r2SCAN run on Fe5B2 (Cmmm) finished: volumetric mass density = 7.34 g/cm^3, signed distance to the hull of all other phases (positive above) = 21 meV per atom, cohesive energy per atom = 5.29 eV per atom, density of states at the Fermi level = 0.35 per eV per atom
r2SCAN run on TiCrC2 (R-3m) finished: volumetric mass density = 5.45 g/cm^3, signed distance to the hull of all other phases (positive above) = 67 meV per atom, cohesive energy per atom = 6.27 eV per atom, density of states at the Fermi level = 0.49 per eV per atom
r2SCAN run on Pb4Hf3TeO13 (R3m) finished: volumetric mass density = 9.22 g/cm^3, signed distance to the hull of all other phases (positive above) = -11 meV per atom, cohesive energy per atom = 5.68 eV per atom
r2SCAN run on BaSe2S (P-421m) finished: volumetric mass density = 4.82 g/cm^3, signed distance to the hull of all other phases (positive above) = 47 meV per atom, cohesive energy per atom = 3.72 eV per atom
r2SCAN+rVV10 run on Mg3In2Se6 (R3) finished: volumetric mass density = 4.23 g/cm^3, signed distance to the hull of all other phases (positive above) = 39 meV per atom, cohesive energy per atom = 3.53 eV per atom
r2SCAN run on Ti3GaC (Cmcm) finished: volumetric mass density = 5.33 g/cm^3, signed distance to the hull of all other phases (positive above) = -41 meV per atom, cohesive energy per atom = 5.66 eV per atom, density of states at the Fermi level = 0.63 per eV per atom
r2SCAN run on Ba3Tl4Pb7 (C2/m) finished: volumetric mass density = 9.21 g/cm^3, signed distance to the hull of all other phases (positive above) = 24 meV per atom, cohesive energy per atom = 2.83 eV per atom, density of states at the Fermi level = 0.38 per eV per atom
r2SCAN run on PrPdSn (P-62m) finished: volumetric mass density = 8.64 g/cm^3, signed distance to the hull of all other phases (positive above) = -39 meV per atom, density of states at the Fermi level = 0.31 per eV per atom